PBEsol run on Pca2_1 Hf₀.₅Zr₀.₅O₂:(Al,Si) with 12.5% Al and 6.25% Si on the cation sublattice and 3.12% charge-compensating V_O on the O sublattice, cell and ions relaxed to zero stress, single Hf₁₃Zr₁₃Al₄Si₂O₆₂ SQS cell finished: average clamped static dielectric constant = 26.2, static dielectric constant for E ∥ a (long axis), clamped cell = 21.6, ε_22^S (static) = 26.8, ε_cc(0) at fixed strain, c being the polar axis = 30.3
r²SCAN+rVV10 run on a-Si₃N₄ with 4.3 NH₂/nm² and 4.3 NH/nm², reaction Mo(CO)6 → MoC6O6(NH2)* (in which the surface's Si-N bond parts, with what it took from the surface in brackets) at a full inhibitor layer of acetylacetone (enol) (bound by Hacac + NH2* → C5H7O2* + NH3; 3.4 per nm²), less one molecule per cell,, 1.16 nm² supercell (remark: not checked against measurements; an unconfirmed saddle; its edge-sharing tetrahedra may be unusually reactive; one patch of a glass that a learned potential made; the slab has a lower form) finished: TS energy relative to separated reactants = 1.00 eV, activation barrier relative to the adsorbed state = 1.64 eV, transition-state energy difference between the inhibited and uninhibited surfaces (inhibited − uninhibited, each at its best site) = 0.00 eV
transition-state theory on optB88-vdW//r²SCAN+rVV10 run on wz-CoO(0001) with 5.7 bridging OH nm⁻², as a model of the native oxide on cobalt, reaction MoCl5 → MoCl4* + Cl* at a full inhibitor layer of acetic acid (bound by AcOH + OH* → C2H3O2* + H2O; 5.7 per nm²), 10 Pa gas pressure, 1.40 nm² cell (remark: not checked against measurements; a higher saddle may lie on the way; a surface atom is drawn up, over an unknown barrier; from a constrained structure, not a true saddle; its electronic state is in doubt; the adsorbed precursor is ionized, so this holds only at about one per cell; the constraint may raise the top; this method nearly closes the oxide's gap; with estimated vibrations) finished: base-10 logarithm of the per-site net rate in s⁻¹ at 250 °C, assuming no competing reactions = -19.1, base-10 logarithm of the per-site net rate in s⁻¹ at 400 °C, assuming no competing reactions = -15.0, base-10 logarithm of the per-site net rate in s⁻¹ at 550 °C, assuming no competing reactions = -12.4
r²SCAN run on Σ27 (552)[1-10] symmetric tilt grain boundary in fcc Rh (remark: this method missed its lab check) finished: grain boundary formation energy = 1.349 J m⁻², excess volume divided by interface area, δV = 0.28 Å
rev-vdW-DF2 run on SiI₄* -> SiI₃* + I* on δ-Ni₂Si(100) with Ni termination, in the b < a < c setting (remark: the saddle has no imaginary mode on a rigid slab; the barrier may be too low, as DFT didn't follow the whole path; it probably has a faster way to split; the saddle is mainly another motion than the bond's breaking) finished: Si-I bond length in the transition state (breaking bond) = 2.59 Å, net adsorbate charge at the transition state from Bader analysis = -0.04 e, ΔE_ZPE‡ for the forward reaction = -0.01 eV
rev-vdW-DF2 with HSE06 band edges run on zinc-blende GaSb in F4̄3m, no. 216, Crᵢ center, each chemical potential set to the energy per atom of the pure element (remark: an unsure finite-size correction; a lower state may be missing; not checked against measurements) finished: midgap formation energy = 2.15 eV, preferred defect charge q with the electron chemical potential at mid-gap = 1 e
r²SCAN+rVV10 run on Si(100)-(2×1), with one OH and one H on each dimer, and every OH on the same side of the row, band of the bend of SiH bonded to three Si (8 modes per cell), 1.2 nm² cell finished: ω_harm (intensity-weighted mean) = 614 cm⁻¹, harmonic frequency ω of the deuterated analog (D for H) = 454 cm⁻¹
B2GP-PLYP-D3(BJ)//ωB97X-D3(BJ) run on gas-phase ion-pair formation e⁻ + nHexNH2 → CH3CH2CH2CH2CH2CH2⁺ (rearranged) + NH2⁻ + e⁻, parent molecule: hexylamine (remark: not checked against measurements) finished: thermodynamic threshold energy at 0 K = 9.72 eV
r²SCAN+rVV10 run on wurtzite Al₀.₆₇Sc₀.₃₃N with Be on 2.08% of the cation sites and O on 2.08% of the anion sites, zero stress, single Al₃₁Sc₁₆BeN₄₇O SQS, lowest-energy unconstrained switching path found, 48 f.u. reversed (remark: not checked against measurements) finished: ferroelectric switching barrier = 63.9 meV per formula unit
r²SCAN+rVV10 run on polar orthorhombic Hf₀.₅Zr₀.₅O₂ (space group 29) with cation-site Mg at 3.12% and compensating O vacancies on 1.56% of the O sublattice, film orientation (111), biaxial strain 0%, one Zr₁₆Hf₁₅MgO₆₃ SQS, switching path: uniform, via tetragonal (remark: this method missed its lab check; real films switch at far lower fields) finished: E_c,int from the path's maximum slope, forward direction = 11.5 MV/cm, intrinsic coercive field from the maximum slope of the switching path, backward = 10.8 MV/cm
r²SCAN+rVV10 run on polar orthorhombic (Pca21) HfO₂, (001)-oriented film under +3% epitaxial (biaxial) strain, coherent switching in which polar and spacer layers interchange finished: average volume per cation in the transition-state structure = 35.36 Å³, computed band-gap energy (at the transition state) = 5.61 eV
scalar-relativistic ωB97M-V run on pair of neutral Na and Te atoms in vacuum, zero of energy at infinitely separated atoms, lowest electronic state obtained (remark: not checked against measurements; the basis may hold a barely bound electron too tightly) finished: interaction energy at a separation of 0.2 Å = 10206.2 eV, interaction energy at a separation of 0.4 Å = 2075.0 eV
r²SCAN ΔSCF on r²SCAN+rVV10 geometries run on am-Al₂O₃ with a surface OH concentration of 7.2 per nm², surface O atom (bonded to H and Al, and to Al of the adsorbate; level with the adsorbate-free surface's top heavy atom) beside intact adsorbed Al(NMe2)3, θ = 0.90 nm⁻² (remark: its lab check passed, but had no case like this; one small patch, and a learned potential made the glass; the surface is metastable, as it has a lower form; at best metastable, as a reacted form is lower; a bond of the surface opens) finished: BE(O 1s) relative to E_vac of the surface prior to adsorption (single-line experimental calibration) = 538.23 eV, O 1s core-level shift with respect to the substrate line = 2.20 eV, initial-state part of BE(O 1s) − BE(substrate O 1s) = 1.43 eV, final-state (screening) contribution to the O 1s binding energy shift from the substrate line = 0.77 eV
ωB97M-V//ωB97X-D3(BJ) run on gaseous MnCp(NH2)⁻, anion of: amido(cyclopentadienyl)manganese finished: ground-state 2S + 1 value = 5
PBEsol on HSE06 geometries run on zinc-blende SiGe in F-43m, B on Si's site next to a vacancy of Si, an ordered alloy, charge -1, spin 1, about Cs symmetry, nucleus: Ge with 3 Si at 2.42 to 2.43 Å, 3.54 Å from the atom with the most spin, mean of 2 alike finished: spin density integrated over the atom's Voronoi cell = 0.240 electrons
r²SCAN+rVV10 run on amorphous Si₂N₂O terminated with 1.7 NH₂, 3.4 OH and 3.4 NH groups per nm², etch step (*NH)2(*O)Si(OH) + HF(g) → (*NH)2SiF(OH) + *OH (HF breaking the Si-O back bond, with a neighbouring group of the surface as the proton's relay), reacting Si: initial d(Si-O) = 1.62, 1.66 Å, d(Si-N) = 1.70, 1.73 Å, 1.66 Å bond broken, 1.18 nm² supercell (remark: one patch of a glass that a learned potential made; one site of one small amorphous model; the saddle covers only a later part of the step; the surface is metastable, as it has a lower form) finished: Δμ_⊥ per cell (initial surface → TS, outward positive) = -0.05 e Å, Hirshfeld partial charge on the reacting oxygen in the transition state = -0.22 e, Hirshfeld partial charge on the reacting nitrogen in the transition state = -0.26 e, Hirshfeld partial charge on the reacting silicon in the transition state = 0.48 e, Hirshfeld partial charge on the reacting fluorine in the transition state = -0.27 e
ωB97M-V//ωB97X-D3(BJ) run on gaseous AlF2(PMe3), name: difluoro(trimethylphosphine)aluminium (remark: not checked against measurements) finished: adiabatic EA with the anion optimized to a complex of weakly interacting fragments = 1.38 eV
LDA run on Al/Nb co-substituted Hf₀.₅Zr₀.₅O₂ (monoclinic, P21/c) with cation fractions of 12.5% and 12.5%, respectively, cell and ions relaxed to zero stress, single Hf₁₂Zr₁₂Al₄Nb₄O₆₄ SQS cell (remark: not checked against measurements) finished: orientationally averaged ε_∞ = 5.23
harmonic transition-state theory on optB88-vdW//rev-vdW-DF2 run on bond-breaking step that turns adsorbed Ti(NH₃)Br₄ into adsorbed Ti(NH₃)Br₃ plus bromine adatom on N/Ti-terminated TiN(100) (remark: the same calculation in rev-vdW-DF2 missed its lab check on barriers) finished: log10 of the forward rate coefficient in s⁻¹ at 200 °C = 4.8, log10 of the forward rate coefficient in s⁻¹ at 300 °C = 6.1, log10 of the forward rate coefficient in s⁻¹ at 400 °C = 7.1
HISS run on substitutional N on the O site in amorphous In-Ga-O (In:Ga = 3:1), O site, d(In–O) = 2.06, 2.07, 2.10 Å in the defect-free cell (remark: a learned potential made the glass; not checked against measurements, and a related check on crystals missed; a single hole may be bound too weakly; one site in one model) finished: charge-state transition level (+1/0) under the CBM = 0.95 eV, charge-state transition level (0/-1) under the CBM = -0.13 eV, charge-state transition level (+1/0) referenced to the VBM = 2.24 eV, charge-state transition level (0/-1) referenced to the VBM = 3.32 eV
r²SCAN + spin-orbit coupling + Boltzmann transport with a constant relaxation time run on hexagonal Ni₂Ta₉S₆ in P6̄2m, no. 189, r2SCAN-relaxed structure (remark: the same calculation in r2SCAN missed its lab check on Hall coefficients for a constant mean free path; so anisotropic that a polycrystal's value can lie far from the mean) finished: ordinary Hall effect (OHE) coefficient in a weak a-axis magnetic field at 295 K (negative for electrons) = -3.43 ×10⁻¹⁰ m³/C, R_H (ordinary, B → 0, B ∥ c, T = 295 K, negative if electron-like) = -89.7 ×10⁻¹⁰ m³/C, ordinary R_H at 295 K (low-field limit, directional average, negative if electron-like) = -32.2 ×10⁻¹⁰ m³/C
ωB97M-V//ωB97X-D3(BJ) run on reaction MnBr(CO)₃(g) → MnBr(CO)₂(g) + CO(g) (remark: not checked against measurements) finished: bond dissociation energy D_0 = 0.55 eV
optB88-vdW//rev-vdW-DF2 run on the reaction HCOOH* + O* → HCOO* + OH* on W(110) (remark: not checked against measurements) finished: surface reaction energy ΔE, each adsorbate in its own cell = 0.20 eV
r²SCAN+rVV10 run on monoclinic ZrO₂, space group P21/c, with Ti substituted on 6.25% of the cation sublattice, epitaxially strained to the (001) plane of the polar phase at -1% biaxial strain, in its own lowest-energy orientation, single Zr₃₀Ti₂O₆₄ SQS finished: effective coordination of Ti atoms = 5.9, mean Ti bond length = 2.009 Å, effective coordination of Zr atoms = 6.7, mean Zr bond length = 2.131 Å, effective coordination of O atoms = 3.4, mean O bond length = 2.122 Å